Calculated properties

Calculations on CdZnSSe (P3m1, No. 156) (-1% biaxial strain in the (0001) plane) with Stillinger-Weber (force field) yield a min. optical phonon freq. at Γ (imag. as negative) of 93.89 cm⁻¹.
With PET-OMat-S (machine-learned potential), we obtain for NbMo2 (P-3m1, No. 164) (+4.5% shear strain between [1-100] and [0001]) (remark: without LO-TO splitting) an ω_max(Γ) of 238 cm⁻¹.
Calculations on pyrite-type cobalt ditelluride with LAK (remark: doubtful: it includes the strain energy of another functional's geometry) yield an enthalpy of formation of 0.11 eV per atom. Measurements on CoTe2 (Pnnm) find a formation enthalpy of -19.5 kcal/mol (measured at 603-723 K, corrected to 298 K with estimated heat capacity change, emf cell).
Calculations on CaSbBr (Fdd2, No. 43) with PET-MAD-S 1.6 (machine-learned potential) yield an enthalpy of formation of -1.00 eV per atom.
With GGA-PBEsol, we obtain for HfZr2CrF12 (R-3m) (+2.4% biaxial strain in the (0001) plane) a lattice parameter a of 6.024 angstrom, a lattice parameter c of 27.44 angstrom, a D_calc of 3.703 g/cc, an avg. NN distance r_NN of 2.019 angstrom, a shortest center-to-vertex distance in the Cr coordination polyhedron of 2.162 angstrom and a longest center-to-vertex distance in the Cr coordination polyhedron of 2.162 angstrom.
Calculations on CsCl-type cesium bromide (Pm-3m, No. 221) with PBEsol+D3(BJ) yield an average electron effective mass of 0.40 m0.
With r²SCAN, we obtain for TlFeZrF7 (Cmcm, No. 63) a magnetic moment per atom of 0.40 μB/atom.
With DFT-LDA, we obtain for ScBP2 (P-3m1, No. 164) (+1.5% uniaxial strain along [0001]) a N(E) within ~0.2 eV of E_F of 0.488 states/eV per atom.
Calculations on monoclinic hafnia (+1% biaxial strain in the (010) plane) with PET-OMAD-S (machine-learned potential) yield a strain energy of 1.855 meV/atom and an average in-plane normal stress (+ tensile, − compressive) of 2.634 GPa.
Calculations on Ti4InAlN2 (P-6m2, No. 187) with PET-OMAD-S (machine-learned potential) (remark: without LO-TO splitting) yield an ω_max(Γ) of 605 cm⁻¹.
Calculations on AlB3N4 (Imm2, No. 44) (at 0.5 GPa) with GFN1-xTB (tight binding) yield a V/N of 11.1 Å3/atom.
With r2SCAN+D3(BJ), we obtain for SrAl2ZrO6 (P4/mmm, No. 123) (at 6 GPa) an average electron effective mass of 0.63 m0.